Task: estimate the r2SCAN+rVV10 result for YInTe2 [R-3m].
Answer: bulk modulus 34 GPa

Task: estimate the r2SCAN result for CuNbS2 [P-6m2].
Answer: bulk modulus 109 GPa